compound & system & functional & remark & result \\
\hline
reconstructed, initially clean β-Ga2O3(010) slab with 2 F substituted for each of 7.3 O atoms per nm² & A = 1.37 nm² per surface cell & r2SCAN+rVV10 & a rebuilt layer, which a real surface needn't reach & ⟨q_Bader⟩, added F, CN_Ga = 2 -0.75 e; average F–Ga bond length of added F bonded to 2 Ga 1.907 Å \\
Te(iPr)2 adsorbed on hydroxylated α-Al2O3(0001), with 15.3 bridging OH per nm² & molecular adsorption, coverage 0.73 nm⁻² & rev-vdW-DF2//r2SCAN+rVV10 & not checked against measurements & adsorption energy E_ads (negative = exothermic) -0.68 eV \\